According to GGA-PBE, hafnium on the titanium site in TiNbSi4 in F222 (1 out of 6) has a density of states within about 0.4 eV of the Fermi level of 0.266 states/eV per atom. According to GGA-PBEsol, germanium on the gallium site in Cr3Ga in Pm-3n (25% Ge-doped) has a density of states within about 0.4 eV of the Fermi level of 0.680 states/eV per atom. At the DFT-LDA level, chlorine on the sulfur site (site 3 of 4) in W2NbS4Se2 in Cm (25% Cl-doped) (remark: doubtful: the average over energy may be far from the value at the Fermi level itself, and can even change the other way) shows a density of states within about 0.4 eV of the Fermi level of 0.030 states/eV per atom. According to GGA-PBE, RhIrO4 in Cmmm has a density of states within about 0.4 eV of the Fermi level of 0.485 states/eV per atom. According to vdW-DF-cx, nickel on the manganese site in AlB2-type MnB2 (1 out of 8) has a density of states within about 0.4 eV of the Fermi level of 0.366 states/eV per atom, a spin polarisation near the Fermi level of 23.41 %, a net spin moment of the cell of 2.869 μB and a largest spin moment on one atom of 2.176 μB. According to GGA-PBEsol, neutral interstitial oxygen in Cu3Au-type Pt3Pb (supercell of 32 atoms) has a density of states within about 0.4 eV of the Fermi level of 0.442 states/eV per atom. According to GGA-PBE, a neutral lanthanum-on-iridium antisite defect in La2Ir2I in P63/mmc (supercell of 30 atoms) (remark: doubtful: the average over energy may be far from the value at the Fermi level itself, and can even change the other way) has a density of states within about 0.4 eV of the Fermi level of 0.738 states/eV per atom. At the rVV10 level, Cl substituting for S (site 1 of 3) in NbSn2S6 in P-3m1 (1 in 24) shows a density of states within about 0.4 eV of the Fermi level of 0.363 states/eV per atom. At the GGA-PBEsol level, SnSi5C4Ge2 in P3m1 shows a density of states within about 0.4 eV of the Fermi level of 0.154 states/eV per atom. According to r²SCAN, aluminum on the tin site (site 2 of 2) in Sn2Si3Ge5 in Cm (1 out of 6) has a density of states within about 0.4 eV of the Fermi level of 0.091 states/eV per atom. At the revPBE+D3(BJ) level, Mg2ZnSi2GeP6 in Cm (remark: doubtful: the average over energy may be far from the value at the Fermi level itself, and can even change the other way) shows a density of states within about 0.4 eV of the Fermi level of 0.210 states/eV per atom. At the GGA-PBE level, TaMoSSe3 in P3m1 shows a density of states within about 0.4 eV of the Fermi level of 0.356 states/eV per atom. At the r²SCAN level, a neutral V vacancy in V2AlC MAX phase in P63/mmc (32-atom cell) shows a density of states within about 0.4 eV of the Fermi level of 0.525 states/eV per atom. According to SCAN, Se in Pm-3m has a density of states within about 0.4 eV of the Fermi level of 0.494 states/eV per atom. At the RPBE level, Ta2MoN3 in R32 shows a density of states within about 0.4 eV of the Fermi level of 0.359 states/eV per atom and an energy of mixing from MoN and TaN in the P-6m2 structure of -3.037 meV/atom. According to DFT-LDA, bismuth on the molybdenum site in MoVS2Se2 in P3m1 (1 out of 4) has a density of states within about 0.4 eV of the Fermi level of 0.598 states/eV per atom, a spin polarisation near the Fermi level of -7.86 %, a net spin moment of the cell of 1.594 μB and a largest spin moment on one atom of 0.399 μB. At the GGA-PBEsol level, a neutral tantalum-site vacancy in Ti2TaAl5 in P4/mmm (supercell of 32 atoms) shows a density of states within about 0.4 eV of the Fermi level of 0.595 states/eV per atom. At the GGA-PBE level, Hf2Ta3C5 in C2/m shows a density of states within about 0.4 eV of the Fermi level of 0.259 states/eV per atom. At the r²SCAN level, Hf substituting for Sc in ScNi2 in Fd-3m (1 in 8) shows a density of states within about 0.4 eV of the Fermi level of 0.742 states/eV per atom. According to LAK, HfMoN2 in P-6m2 has a density of states within about 0.4 eV of the Fermi level of 0.395 states/eV per atom. At the r²SCAN level, a neutral sulfur-site vacancy (next to 1 Li and 3 Zr) in LiCuZr4S8 in I-4m2 (supercell of 28 atoms) (remark: doubtful: the average over energy may be far from the value at the Fermi level itself, and can even change the other way) shows a density of states within about 0.4 eV of the Fermi level of 0.424 states/eV per atom. At the WC level, Co3PtGeSi3 in R3 shows a density of states within about 0.4 eV of the Fermi level of 0.394 states/eV per atom. At the r2SCAN+rVV10 level, Cl substituting for C in Hf2TiCN2 in P3m1 (1 in 4) shows a density of states within about 0.4 eV of the Fermi level of 0.324 states/eV per atom. According to r²SCAN, manganese on the lead site (6-fold site) in shandite-type Rh3Pb2Se2 (1 out of 8) has a density of states within about 0.4 eV of the Fermi level of 0.381 states/eV per atom, a spin polarisation near the Fermi level of 2.27 %, a net spin moment of the cell of 5.087 μB and a largest spin moment on one atom of 4.487 μB. According to r²SCAN, nitrogen on the oxygen site (next to 2 Ru and 1 Ti) in TiRuO4 in Cmmm (25% N-doped) has a density of states within about 0.4 eV of the Fermi level of 0.237 states/eV per atom. According to r²SCAN, arsenic on the carbon site (site 1 of 2) in CSi3 in P3m1 (1 out of 8) has a density of states within about 0.4 eV of the Fermi level of 0.139 states/eV per atom. At the LDA+SOC level, hafnium on the tantalum site in YTaSi2 in Pmc21 (25% Hf-doped) shows a density of states within about 0.4 eV of the Fermi level of 0.369 states/eV per atom. According to BLYP, PtPdNi2Si2Ge2 in Pm has a density of states within about 0.4 eV of the Fermi level of 0.330 states/eV per atom and an energy of mixing from PtPdNi2Si4 and PtPdNi2Ge4 in the Pm structure of 19.54 meV/atom. At the r²SCAN level, boron on the silicon site (site 2 of 6) in C2Si3 in Cm (8.33% B-doped) shows a density of states within about 0.4 eV of the Fermi level of 0.029 states/eV per atom. According to LDA (VWN), NiPdGeSi in Pm has a density of states within about 0.4 eV of the Fermi level of 0.298 states/eV per atom. At the DFT-LDA level, Ir substituting for Pt (11-fold site) in Pt5SbSi in P4/mmm (20% Ir) shows a density of states within about 0.4 eV of the Fermi level of 0.285 states/eV per atom. At the AM05 level, Si5PC2 in P1 (middle pair) shows a density of states within about 0.4 eV of the Fermi level of 0.185 states/eV per atom.